Computed values

LaSi2TaO8 (space group I-4m2) | SevenNet-0 (machine-learned potential) (remark: without LO-TO splitting) | maximum zone-center phonon frequency (no LO-TO splitting) 1016 1/cm